r²SCAN+rVV10 gives monoclinic Pd2HgSb2 (P21/m) (spin polarization neglected) a bulk modulus of 80 GPa. r²SCAN+rVV10 predicts that Tl2Cu2SnSe4 (Ccce) (no spin) has a bulk modulus of 36 GPa. GGA-PBE gives tetragonal EuNi2Si2 (I4/mmm) a bulk modulus of 107 GPa. r2SCAN meta-GGA gives Mg2Ni3P (R-3m) a bulk modulus of 144 GPa.